We ran r²SCAN+rVV10 on a gain peak (mostly the O-H stretch of hydrogen-bonded OH bonded to Si) in the infrared difference spectrum (after less before, reacting groups only, field normal to the surface, 20 cm-1 line width) of the step O-SiMe3* + AlCl3 → O-AlCl2* + SiMe3Cl (earlier: SiMe3(NMe2) binds at O-H and loses NMe2 as HNMe2) on α-cristobalite SiO₂(101) slab bearing 4.9 single silanols (≡Si-OH) per square nanometer of surface (A_cell = 1.6 nm²) (remark: such values missed their lab check in r2SCAN+rVV10; the product may have lower forms) and found that its harmonic vibrational wavenumber ν̃ is 3609 cm^-1.